Calculated properties

1. gaseous SbH2(SiMe3)⁺, doublet, cation of: dihydrido(trimethylsilyl)antimony: ωB97X-D3(BJ) Sb–H distance (center to ligand) 1.680 Å, interatomic distance d(Sb-Si) 2.638 Å, H–Sb–H angle 100 degrees, H–Sb–Si interatomic angle 115 degrees
2. gaseous SbH2Et, name: ethyldihydridoantimony: ωB97X-D3(BJ) Sb–H distance (center to ligand) 1.704 Å, Sb–C distance (center to ligand) 2.152 Å, C–Sb–H interatomic angle 94 degrees, H–Sb–H angle 92 degrees
3. gaseous SbHMe2: PBE0-D3(BJ) coordination bond length Sb-H, central atom to ligand 1.716 Å, coordination bond length Sb-C, central atom to ligand 2.159 Å, intrinsic atomic orbital charge on the central Sb 0.58 e, q(Sb) of the central atom from Bader analysis 1.04 e
4. gaseous SbH2(SMe)⁻, doublet, anion of: dihydrido(methanethiolato)antimony: ωB97X-D3(BJ) Sb–H distance (center to ligand) 1.709 Å, interatomic distance d(Sb-S) 2.896 Å, H–Sb–H angle 92 degrees, H–Sb–S interatomic angle 84 degrees
5. gaseous SbH2(SH)⁺, doublet, cation of: dihydrido(sulfanyl)antimony: ωB97X-D3(BJ) Sb–H distance (center to ligand) 1.678 Å, interatomic distance d(Sb-S) 2.324 Å, H–Sb–H angle 107 degrees, smallest angle between Sb–H and Sb–S bonds at the same Sb atom 103 degrees, largest H–Sb–S bond angle 107 degrees
6. gaseous SbH2Me, name: dihydrido(methyl)antimony: ωB97X-D3(BJ) Sb–H distance (center to ligand) 1.703 Å, interatomic distance d(Sb-C) 2.150 Å, C–Sb–H interatomic angle 95 degrees, H–Sb–H angle 92 degrees
7. gaseous SbH2I⁺, doublet, cation of: dihydridoiodoantimony: ωB97X-D3(BJ) Sb–H distance (center to ligand) 1.680 Å, interatomic distance d(Sb-I) 2.568 Å, H–Sb–H angle 106 degrees, smallest angle between Sb–H and Sb–I bonds at the same Sb atom 107 degrees, largest H–Sb–I bond angle 108 degrees
8. gaseous SbH2(OiPr)⁺, doublet, cation of: dihydrido(isopropoxo)antimony: ωB97X-D3(BJ) (remark: the ion is at best metastable) Sb–H distance (center to ligand) 1.683 Å, interatomic distance d(Sb-O) 1.892 Å, H–Sb–H angle 107 degrees, smallest angle between Sb–H and Sb–O bonds at the same Sb atom 99 degrees, largest H–Sb–O bond angle 108 degrees
9. gaseous SbH2(OEt): PBE0-D3(BJ) coordination bond length Sb-H, central atom to ligand 1.724 Å, coordination bond length Sb-O, central atom to ligand 1.959 Å, intrinsic atomic orbital charge on the central Sb 0.72 e, q(Sb) of the central atom from Bader analysis 1.32 e
10. gaseous SbH2(NCO): PBE0-D3(BJ) coordination bond length Sb-H, central atom to ligand 1.711 Å, coordination bond length Sb-N, central atom to ligand 2.031 Å, intrinsic atomic orbital charge on the central Sb 0.67 e, q(Sb) of the central atom from Bader analysis 1.30 e